Calculated properties

Crystal; System; Functional; Remark; Result
otherwise passivated Si(001)-(2×1):H surface; reaction B(CH3)3(g) → B(CH3)2* + CH3* (dissociative adsorption) at the two atoms of one dimer (bare Si and bare Si), simulation cell of area 2.36 nm²; HSE06-D3(BJ)//r2SCAN+rVV10; r2SCAN+rVV10 missed its lab check on barriers; "activation energy from the adsorbed state 0.06 eV; transition-state energy relative to the separated reactants -0.43 eV; reverse activation energy 1.86 eV; overall ΔE‡ (greatest rise from any state to any that follows it) 0.06 eV"
OH-terminated α-cristobalite SiO2(101), 4.9 single SiOH/nm²; "reaction O-Hf(C5H5)(NMe2)2* → O-HfH(C5H5)(NMe2)* + MeN=CH2 (β-hydride elimination; following O-H* + HfCp(NMe2)3 → O-Hf(C5H5)(NMe2)2* + HNMe2; the grafted Hf is bonded to one O of the surface), surface supercell of 1.63 nm²"; r2SCAN+rVV10; "not checked against measurements; a lower path may exist"; "activation energy 2.11 eV; ΔE‡_rev (adsorbed products) 0.38 eV; energetic span of the reaction path, desorption included (largest rise from any state to a later one) 2.43 eV"
otherwise clean Si0.5Ge0.5(001)-(2×1) strained to the Si lattice constant (−2.0%); "reaction SiH2* → SiH* + H* (decomposition of an adsorbed fragment; the group's H moves to a surface Ge atom that is bonded to its site) bridging neighbouring atoms of two dimers in one row (Si and Si), surface supercell of 2.36 nm²"; r2SCAN+rVV10; "this method missed its lab check on barriers; one random arrangement of the alloy; the reference surface relaxed to a lower form"; "activation energy 1.15 eV; reverse activation energy 0.65 eV"
a-Si3N4 with an areal density of 4.3 per nm² for NH2 and 4.3 per nm² for NH; reaction Ru(chd)(CO)3 → Ru(chd)(CO)2* + CO (Ru(chd)(CO)3 = tricarbonyl(1,3-cyclohexadiene)ruthenium), supercell area of 1.16 nm²; rev-vdW-DF2//r2SCAN+rVV10; "r2SCAN+rVV10 missed its lab check on barriers; its edge-sharing tetrahedra may be unusually reactive; one patch of a glass that a learned potential made; the slab has a lower form"; "activation barrier from the adsorbed state 1.58 eV; transition-state energy relative to the separated reactants 0.89 eV"